Simulation summary

Rb3K5Pd4S4Se4 [P1]
functional: sX-LDA
calculated band gap: 1.53 eV

AlVO4 [Cmcm], (110)-oriented surface, thickness t = 4.5 Å
functional: WC
calculated band gap: 1.96 eV

Ir4Rh3 [Fmmm]
functional: DFT-PBEsol
calculated band gap: 0.00 eV

MgNi [P63/mmc]
functional: MGGAC
calculated band gap: 0.00 eV

TaNi4P2 [P42/mnm], (001)-oriented surface, thickness t = 3.5 Å
functional: r2SCAN+rVV10
calculated band gap: 0.00 eV

CdAc2O4 [Fmmm]
functional: DFT-HSE06
calculated band gap: 2.08 eV

Cu2O [Pn-3m], (311) surface, 5.1 Å film
functional: vdW-DF2
calculated band gap: 0.76 eV
experiment: bulk Cu2O (Pn-3m): band gap = 2.1 eV (298 K)

PtTeSe3S [P1]
functional: DFT (LDA)
remark: doubtful: the gap is so narrow that the bands may be crossed or inverted
calculated band gap: 0.02 eV

Li4Sn2SO5 [Cm]
functional: DFT-PBEsol
calculated band gap: 2.02 eV

GaAl4AsSb4 [Imm2], (100)-oriented surface, thickness t = 8.6 Å
functional: DFT-HSE06
calculated band gap: 1.40 eV

HfNb2Sb [Cmcm], (001)-oriented surface, thickness t = 7.1 Å
functional: HLE17
calculated band gap: 0.00 eV

Ag4Cu [I4/m], (100)-oriented surface, thickness t = 9.5 Å
functional: r2SCAN+SOC
calculated band gap: 0.00 eV

Pb4Se3Te [P21/m], (001)-oriented surface, thickness t = 10.1 Å
functional: BLYP
calculated band gap: 1.02 eV

RbCuO2 [C2/c], (100)-oriented surface, thickness t = 12.7 Å
functional: DFT-HSE06
calculated band gap: 2.46 eV

Li2BaCaBi2 [C2/m]
functional: r2SCAN+D3(BJ)
calculated band gap: 0.54 eV

Rh2Au3Zn4 [P-3m1], (10-10) surface, 14.8 Å film
functional: DFT-HSE06
calculated band gap: 0.00 eV

PdNiAu6 [I4/mmm], (100)-oriented surface, thickness t = 4.0 Å
functional: HISS
calculated band gap: 0.00 eV

Cd3HgS4 [Pmn21], (010)-oriented surface, thickness t = 14.3 Å
functional: DFT-HSE06
calculated band gap: 2.01 eV

Mg3YCu3 [P63/m], (0001)-oriented surface, thickness t = 10.9 Å
functional: HISS
calculated band gap: 0.00 eV

YIrBi [P-62m]
functional: DFT-HSE06
calculated band gap: 0.00 eV

SrHN [I4mm], (110)-oriented surface, thickness t = 15.9 Å
functional: HISS
calculated band gap: 2.33 eV

Mn5Fe2Ni3 [P4/mmm], (110)-oriented surface, thickness t = 4.0 Å
functional: DFT-HSE06
calculated band gap: 0.00 eV

Hf2Au3 [P4/nmm], (100)-oriented surface, thickness t = 5.3 Å
functional: DFT-HSE06
calculated band gap: 0.00 eV

Ca2PbSnO6, (010) film, about 12 Å thick (on the ordered crystal's own axes), with Se for the outermost O
functional: HSE12
calculated band gap: 2.05 eV